Calculated properties

NbV5C3 [C2/m]
functional: r2SCAN
atomic volume: 12 A^3/atom

K5AuO2Se [P4/mmm]
functional: r²SCAN+rVV10
electron DOS effective mass: 1.6 m_e
effective conduction band density of states (300 K): 5.1e+19 per cm³
energy separation to the next conduction band: 2.23 eV
hole mass: 3.4 m_e
valence band DOS mass: 6.3 m_e
300 K effective density of valence-band states NV: 3.9e+20 per cm³

CsTlRuO4 [I-4]
functional: r²SCAN+rVV10
magnetization M: 0.0 μB per atom

Cs2PoO3 [P-3]
functional: r²SCAN+rVV10 shifted to the HSE06 gap
n(E ⊥ c) at 589 nm: 1.89
index of refraction along c at a wavelength of 589 nm: 1.80